When the (11-20) surface plane of Hf2AlC MAX phase (P63/mmc, #194) (4.9 Å slab) is calculated with HSE12 (remark: doubtful: it includes the strain energy of another functional's geometry), the surface energy is 2.6 J/m². We ran HSE12s on the (11-20) surface plane of trigonal BaIrPdO6 (P312, #149) (5.2 Å slab) and found that its maximum spin magnetic moment on a single atom is 0.698 Bohr magnetons. When a rhodium substitutional on germanium (Rh_{Ge}) in orthorhombic Cu2GeS3 (Imm2, #44) (substitution level 1/5) is calculated with SG4, the density of states within about 0.4 eV of the Fermi energy is 0.255 states/eV per atom. We ran MS0 on a rhenium substitutional on hafnium (Re_{Hf}) (10-fold site) in tetragonal Hf3Te2 (I4/mmm, #139) (substitution level 1/15) (remark: doubtful: it includes the strain energy of another functional's geometry) and found that its energy of substitution is 0.5 eV. We ran r²SCAN on the (001) surface plane of monoclinic MgRuO4 (P2/c, #13) (12.6 Å slab) and found that its density of states within about 0.2 eV of the Fermi energy is 0.587 states/eV per atom. We ran HISS on a 2D sheet of orthorhombic CaO4Cl2 (Ccce, #68) (1 monolayer) and found that its electron band mass is 0.98 m_e. We ran r²SCAN on MgHf2Ir3 (P4/mmm) and found that its density of states within about 0.2 eV of the Fermi energy is 0.382 states/eV per atom. When a neutral rhodium-on-tantalum antisite defect (Rh_{Ta}) in tetragonal TaRu2Rh (P4/mmm, #123) (32 atoms per supercell) is calculated with HSE, the density of states within about 0.4 eV of the Fermi energy is 0.696 states/eV per atom.